compound & system & method & result \\
\hline
the intermediate in the aqueous cleavage of the Si-N bond of Si(OH)2F-NHSiH3 (a cluster model of silicon nitride) by HF with HCl & 3 further explicit waters, etchant at 1 mol/L, its parts already together, associative path; at this point: adduct & B3LYP-D4/C-PCM & silicon–nitrogen separation along the bond to the leaving group 1.949 angstrom \\
INT2 of the aqueous Si–N bond cleavage in the Si(NH2)(OH)2–N(SiH3)2 silicon nitride model cluster by H3PO4 with H3O⁺ & 3 further explicit waters, etchant at 1 mol/L, its parts already together, associative path; at this point: adduct & B3LYP-D4/C-PCM & silicon–nitrogen separation along the bond to the leaving group 1.979 angstrom \\
the second transition state in the aqueous cleavage of the Si-N bond of Si(OSiH3)(NH2)2-NHSiH3 (a cluster model of silicon oxynitride) by F⁻ with NH4⁺ & 3 further explicit waters, etchant at 1 mol/L, its parts already together, associative path; at this point: H transfer & B3LYP-D4/C-PCM & silicon–nitrogen separation along the bond to the leaving group 1.828 angstrom; imag. freq. (abs. value) 1087 cm^-1 \\
the first intermediate in the aqueous cleavage of the Si-N bond of Si(NH2)(OH)2-NH2 (a cluster model of silicon nitride) by HF with H3PO4 & 3 further explicit waters, etchant at 1 mol/L, its parts already together, associative path; at this point: adduct & B3LYP-D4/C-PCM & silicon–nitrogen separation along the bond to the leaving group 1.953 angstrom \\
first intermediate of aqueous Si-N bond cleavage by H2O, assisted by NH3, in Si(NH2)F2-NHSiH3 (silicon nitride cluster model) & 3 further explicit waters, etchant at 1 mol/L, associative path; at this point: adduct & B3LYP-D4/C-PCM & silicon–nitrogen separation along the bond to the leaving group 1.736 angstrom; new-bond length d(Si–O) 1.701 angstrom; entering group–reaction centre–leaving group bond angle 119 ° \\
first activated complex formed as H3PO4 breaks the Si–N bond of SiF3–NHSiH3 (a cluster mimicking silicon nitride) in aqueous medium & 6 further explicit waters, etchant at 1 mol/L, associative path; at this point: Si-O forms & B3LYP-D4/C-PCM & silicon–nitrogen separation along the bond to the leaving group 1.680 angstrom; imag. freq. (abs. value) 92 cm^-1; d(Si–O) of the forming bond 2.345 angstrom; angle θ between the incipient bond and the bond to the leaving group (LG) 85 ° \\
transition state of the gas-phase ligand exchange Ta((CH3)3CN)(N(CH3)2)3 + SiH2I2 → Ta((CH3)3CN)(N(CH3)2)2I + SiH2IN(CH3)2 & reaction step 2 of 2 on the singlet potential energy surface & ωB97X-D3(BJ) & Si–N distance (bond formed in the reaction) 1.87 angstrom; Mayer bond order (MBO) of the Si–N bond created during the reaction 0.78 \\
second transition state in the aqueous cleavage of the Si-N bond of Si(OH)3-N(SiH3)2 (a cluster model of silicon nitride) by H2O2 (keeping its O-O bond) & 3 further explicit waters, etchant at 1 mol/L, associative path; at this point: H transfer & B3LYP-D4/C-PCM & silicon–nitrogen separation along the bond to the leaving group 1.904 angstrom; imag. freq. (abs. value) 727 cm^-1 \\
transition state 1 of Si-N bond cleavage in Si(NHSiH3)(OH)2-NHSiH3, modelling silicon nitride, by HF with H3PO4 in water & 3 further explicit waters, etchant at 1 mol/L, its parts already together, associative path; at this point: Si-F forms and H transfer & B3LYP-D4/C-PCM & silicon–nitrogen separation along the bond to the leaving group 1.855 angstrom; imag. freq. (abs. value) 173 cm^-1; d(Si–F) of the forming bond 2.438 angstrom; angle θ between the incipient bond and the bond to the leaving group (LG) 171 ° \\
TS1 in water for F⁻ breaking the Si-N bond of the silicon nitride model cluster SiF3-NHSi(OH)3 & 3 further explicit waters, etchant at 1 mol/L, associative path; at this point: Si-F forms & B3LYP-D4/C-PCM & silicon–nitrogen separation along the bond to the leaving group 1.676 angstrom; imag. freq. (abs. value) 85 cm^-1; d(Si–F) of the forming bond 2.612 angstrom; angle θ between the incipient bond and the bond to the leaving group (LG) 84 ° \\
transition state of the gas-phase ligand exchange SiH(N(CH3)2)3 + Zn(C2H5)2 → SiH(CH2CH3)(N(CH3)2)2 + Zn(N(CH3)2)(C2H5) & singlet pathway & ωB97X-D3(BJ) & breaking Si–N bond length 1.81 angstrom; Si–N Mayer BO (bond being broken) 0.84; breaking Zn–C bond length 2.21 angstrom; Zn–C Mayer BO (bond being broken) 0.42; bond-forming Si···C distance 2.45 angstrom; Si–C Mayer bond order (forming bond) 0.52 \\
TS2 for Si–N bond cleavage in Si(OH)2F–NHSiH3 (silicon nitride cluster model) by H2F3⁻ in water & 3 further explicit waters, etchant at 1 mol/L, associative path; at this point: Si-N breaks & B3LYP-D4/C-PCM & silicon–nitrogen separation along the bond to the leaving group 2.629 angstrom; imag. freq. (abs. value) 69 cm^-1 \\